Formula, Symmetry, Method, Remark, E_f [eV per atom]
BaMoSe3, "Pm-3m, No. 221", WC, -, -0.87
BaMg2Ni3, "P4/mmm, No. 123", PET-OMat-S (machine-learned potential), -, 0.10
Sc3RhRu2Ge3, "Amm2, No. 38", AM05, doubtful: it includes the strain energy of another functional's geometry, -0.86
Ba4SiCl4, "C2/m, No. 12", PET-MAD-S 1.6 (machine-learned potential), -, -2.11
Pb2Cd3SeTe4, I4mm, DFT-HSE06, doubtful: it includes the strain energy of another functional's geometry, -0.41
SbOBr2I, "C2/m, No. 12", rev-vdW-DF2, -, -0.72
Ga3SbSe2Te4, Pm, r2SCAN+D3(BJ), -, -0.29
CoInRu4, "Pm, No. 6", DFT-r2SCAN, doubtful: it includes the strain energy of another functional's geometry, 0.25
Zr2Cu3AgGe4, "C222, No. 21", PET-OMAD-S (machine-learned potential), -, -0.29
MgHg2STe2, P3m1, DFT-PBEsol, -, -0.45
TiAgGe2, P4/nmm, DFT-HSE06, -, -0.20
CoPdB2, "Pmc2_1, No. 26", mBEEF, doubtful: it includes the strain energy of another functional's geometry, -0.06
Pb3SiO, "Pm-3m, No. 221", DFT-HSE06, doubtful: it includes the strain energy of another functional's geometry, 0.05
VSn4S4Se6, "P3m1, No. 156", r2SCAN+rVV10, -, -0.53
ZrTiPd2Si2, P-4m2, SevenNet-l3i5 (machine-learned potential), -, -0.70
ordered In0.75Al0.25P0.5Sb0.5, "P-4m2, No. 115", DFT-PBEsol, -, -0.16